Q: What does PBEsol+DMFT give for FeNi4 (space group R-3m, rhombohedral)?
A: The largest lasting magnetic moment of any d shell in the paramagnetic regime is 2.015 μB and the maximum short-time (τ = 0) d-shell moment is 2.486 μB.

Task: estimate the MACE-MPA-0 (machine-learned potential) result for Cr8Ru (space group I4/mmm, tetragonal) (remark: without LO-TO splitting).
Answer: ω_max(Γ) 293 cm⁻¹

Q: What does r²SCAN give for Ni2GeSi (space group P21/m)?
A: The V/N is 13 Å³ per atom.

Task: estimate the SevenNet-0 (machine-learned potential) result for a Mg2Y(001) slab (space group I41/amd, tetragonal) (6.9 Å thick film).
Answer: specific surface energy 0.7 J m⁻²

Task: estimate the r²SCAN result for substitutional lead on the zirconium site (Pb_Zr) (site 3 of 4) in HfZr4CN4 (space group I4mm, tetragonal) (substituted fraction x = 1/20).
Answer: density of electronic states g(E) within roughly 0.4 eV on either side of the Fermi level 0.267 states/eV per atom

Task: estimate the r²SCAN+D3(BJ) result for Hf4S7Te (space group Pm).
Answer: lattice constant a 6.348 Å, b-axis length 3.665 Å and c-axis lattice parameter 12.20 Å

Q: What does PBEsol give for a Pd7BiTe2(100) slab (space group I4/mmm, tetragonal) (4.3 Å thick film)?
A: The density of electronic states g(E) within roughly 0.2 eV on either side of the Fermi level is 0.556 states/eV per atom.

Task: estimate the PBEsol result for Hf8InGa3C4 (space group Imm2, orthorhombic).
Answer: formation energy per atom -0.8 eV atom⁻¹

Task: estimate the r²SCAN+D3(BJ) result for CdZn3SnO6 (space group R3m, rhombohedral).
Answer: calculated largest eigenvalue gap in the neighborhood of the Fermi level 0.310 eV and calculated HOMO-LUMO gap 0.310 eV

Task: estimate the HSE06 result for a neutral C interstitial in Mo2CuAl9 (space group P312) (36-atom cell, from the pure elements) (remark: doubtful: it includes the strain energy of another functional's geometry).
Answer: formation enthalpy 1.0 eV

Q: What does HSE06 give for Cu2CdSiS2Se2 (space group Fmm2)?
A: The calculated band gap is 1.9 eV.

Q: What does r²SCAN give for substitutional strontium on the niobium site (Sr_Nb) in Nb2C (space group P-3m1, trigonal) (substituted fraction x = 1/18)?
A: The density of electronic states g(E) within roughly 0.4 eV on either side of the Fermi level is 0.500 states/eV per atom.

Task: estimate the r²SCAN+rVV10 result for TiMo3S2Te6 (space group P3m1, trigonal).
Answer: lattice constant a 3.477 Å and c-axis lattice parameter 27.39 Å

Task: estimate the r²SCAN result for substitutional tin on the palladium site (Sn_Pd) in TaPd2 (space group Immm, orthorhombic) (substituted fraction x = 1/18).
Answer: density of electronic states g(E) within roughly 0.4 eV on either side of the Fermi level 0.508 states/eV per atom

Q: What does PBEsol give for a neutral vacant phosphorus site (Va_P) (site 1 of 2) in Ga3NPAs (space group P3m1, trigonal) (48-site supercell, all Δμ = 0 relative to the elemental phases) (remark: doubtful)?
A: The formation enthalpy is 2.6 eV.

Task: estimate the HSE06 result for GdYCuO4 (space group Cmcm) (remark: doubtful: it includes the strain energy of another functional's geometry).
Answer: mixing enthalpy with respect to I4/mmm Gd2CuO4 and I4/mmm Y2CuO4 1.525 meV/atom

Q: What does HSE06 give for BiF3 (space group P-3c1, trigonal)?
A: The calculated minimum direct band gap is 6.878 eV.

Task: estimate the rMS-RPBEl result for an InAl4PAs4(010) slab (space group Cm, monoclinic) (6.1 Å thick film).
Answer: calculated band gap 0.6 eV

Q: What does PBEsol give for Sn3PbSe2Te2 (space group Imm2)?
A: The formation energy per atom is -0.4 eV atom⁻¹.

Q: What does LDA give for ScBi7O4S8 (space group I4mm) (remark: doubtful: it includes the strain energy of another functional's geometry)?
A: The mixing enthalpy with respect to P4/nmm Bi2OS2 and P4/nmm Sc2OS2 is -3.651 meV/atom.

Task: estimate the PET-OMAD-S (machine-learned potential) result for Li2PbGeCl6 (space group R3, rhombohedral).
Answer: G_VRH 7.57 GPa, isotropic Young's modulus in the Voigt–Reuss–Hill (VRH) scheme 19.87 GPa, stiffness matrix element C11 30.59 GPa, stiffness matrix element C12 16.98 GPa, stiffness matrix element C13 10.13 GPa and stiffness matrix element C33 25.15 GPa

Task: estimate the r²SCAN result for a La5NS4(110) slab (space group I4/mmm, tetragonal) (5.7 Å thick film).
Answer: average nearest-neighbor distance ⟨dNN⟩ 2.722 Å, extent of the slab's atomic coordinates along the surface normal 3.284 Å and min. internuclear distance 2.263 Å

Task: estimate the SCAN result for TaNi2Al2Ge (space group I4/mmm, tetragonal) (remark: doubtful: it includes the strain energy of another functional's geometry).
Answer: mixing enthalpy with respect to P4/mmm TaNi2Al3 and P4/mmm TaNi2Ge3 -62.20 meV/atom

Task: estimate the PBEsol result for Mn4NiPd5Cu2 (space group I4/mmm).
Answer: formation energy per atom -0.1 eV atom⁻¹